According to PBE, In2Ga2P2SbAs in Pmm2 (1 + 1 superlattice) has a formation energy from the elements of -0.21 eV per atom.
According to PBEsol, ordered GeS$_{0.5}$Te$_{0.25}$Se$_{0.25}$ in Pm (3:3 superlattice) has a formation energy from the elements of -0.22 eV per atom.
According to LDA, Br1 Cl1 Pd1 in R3m (1:1 superlattice) has a formation energy from the elements of -0.46 eV per atom.
At the LDA level, Ag1 Al1 Te2 in P3m1 shows a formation energy from the elements of -0.18 eV per atom.